Nb₃Al₂C [#213], substitutional rhenium impurity at the niobium site (Re_Nb), sublattice concentration 1/12
functional: hybrid DFT (HSE06)
remark: doubtful: it includes the strain energy of another functional's geometry
ΔE_sub: 1.21 eV

SbSeCl [#166], substitutional lead impurity at the antimony site (Pb_Sb), sublattice concentration 1/8
functional: DFT-LDA
remark: doubtful: it includes the strain energy of another functional's geometry
ΔE_sub: 0.11 eV

La₂Ir₄AsP₃ [#115], substitutional gallium impurity at the arsenic site (Ga_As), sublattice concentration 1/4
functional: MS0
remark: doubtful: it includes the strain energy of another functional's geometry
ΔE_sub: 0.26 eV

beta-Mn-type Mo₃Al₂C, substitutional indium impurity at the aluminum site (In_Al), sublattice concentration 1/8
functional: DFT (r2SCAN)
ΔE_sub: 1.11 eV

TiNi₂ZnAl₄ [#139], substitutional scandium impurity at the titanium site (Sc_Ti), sublattice concentration 1/4
functional: DFT (r2SCAN)
ΔE_sub: 0.17 eV

BeHgS₂ [#115], substitutional indium impurity at the mercury site (In_Hg), sublattice concentration 1/8
functional: DFT (r2SCAN)
ΔE_sub: 0.21 eV

InSiTe₃ [#162], substitutional gallium impurity at the tellurium site (Ga_Te), sublattice concentration 1/18
functional: vdW-DF
remark: doubtful: it includes the strain energy of another functional's geometry
ΔE_sub: 1.26 eV

Ti₃Pd₅ [#123], substitutional niobium impurity at the palladium site (Nb_Pd) (next to 9 Pd and 5 Ti), sublattice concentration 1/20
functional: hybrid DFT (HSE06)
ΔE_sub: 2.47 eV